First-principles data

With HSE06-D3//r2SCAN+rVV10, we obtain for AsH3 adsorbed on Si(100)-(2×1), with one F on each dimer atom (coverage 0.85 per nm², intact) (remark: not checked against measurements) a ΔE_ads (negative means binding) of -0.34 eV.
Calculations on Cl substituting for Co at the Σ9 (221)[1-10] symmetric tilt grain boundary in fluorite CoSi2 (areal solute density 1/1.27 nm⁻²) with r2SCAN meta-GGA (remark: not checked against measurements) yield an energy of the solute at its most stable segregation site minus that on a substitutional site in bulk CoSi2 of -0.13 eV.